Formula, System, Method, Result
pristine Ta(110) surface, "reaction OMe* → H2C=O* + H* (ligand's decomposition on a metal; following MeOH → OMe* + H), slab model with a 1.23 nm² lateral cell", r2SCAN+rVV10, d(C–H) at the TS (bond cleaved) 1.43 Å; lower bound on the imaginary frequency of the transition state 900 cm-1
H-passivated InN(000-1), "reaction Ga(CH3)3(g) + H* → Ga(CH3)2* + CH4(g) (exchange with a surface group; the molecule's C atom bonds to the surface group's H atom, and the rest of the molecule stays on the surface) at a surface N atom, 75% H coverage of the top-layer atoms, lateral cell area 1.30 nm²", r2SCAN+rVV10, d(C–H) at the TS (bond formed) 1.34 Å; d(Ga–C) at the TS (bond cleaved) 2.44 Å; d(N–H) at the TS (bond cleaved) 1.42 Å; lower bound on the imaginary frequency of the transition state 1274 cm-1